Calculated properties

According to one-shot HSE06 on r²SCAN+rVV10 orbitals and geometries, Pmn21-HfO₂ (polar orthorhombic) as a freestanding (100) slab 8 cation layers thick (top and bottom surfaces each with 2 H₂O added per 39 Å², Miller indices of the 3.4 × 5.1 × 3.8 Å cell) (remark: not checked against measurements; sensitive to the arrangement of H; the k-mesh can miss a band edge) has an electron affinity (EA) based on the bulk conduction band edge, averaged over the top and bottom surfaces of 2.17 eV.